At the GGA-PBEsol level, the band of the antisymmetric O-C stretch of CH bonded to two O (mixed with the bend of CH bonded to two O; one mode per cell) at the reacting site after the step O-Ru(C5H5)* + HCOOH → O-Ru(O2CH)* + CpH (earlier: RuCp2 binds at O-H and loses Cp as CpH) on OH-terminated α-cristobalite SiO2(101) with 4.9 single Si-OH groups per nm² (1.6 nm² cell) (remark: such values missed their lab check in r2SCAN+rVV10; the product may have lower forms) shows a harmonic wavenumber of 1504 cm-1. At the r2SCAN ΔSCF level, Pt on Si's site next to Sn on Si's site in diamond cubic Si in Fd-3m (charge 0, atom: Si with 3 Si at 2.32 to 2.36 Å and 1 Pt at 2.33 Å, 2.3 Å from the defect) (remark: such values missed their lab check; the ground state's spin is unsure; one k-point can split like atoms by about 0.3 eV; the frozen core may make Si's shifts 10 to 20% too large) shows a core-level Si 2p binding-energy shift (relative to the perfect crystal) of -0.64 eV, an initial-state part of the Si 2p shift (relative to the perfect crystal) of -0.57 eV and a final-state (screening) part of the Si 2p shift (relative to the perfect crystal) of -0.07 eV. At the rev-vdW-DF2 level, a single Ru adatom on fluorinated α-Al2O3(0001), with 15.3 bridging F per nm² (unreacted with the surface) (remark: the same calculation in r2SCAN+rVV10 missed its lab check) shows a binding energy against the free atom (positive if bound) of 0.13 eV. At the r²SCAN level, the chlorine interstitial in iridium oxide (IrO2) in P42/mnm (another low site, Cl takes a site of O and pushes that atom out, Cl next to 3 Ir and 5 O, host O displaced off the lattice sites, 0.38 Å from the nearest ideal O site) (remark: rough, from a coarse k-mesh) shows a relaxation volume of 17.0 Å³.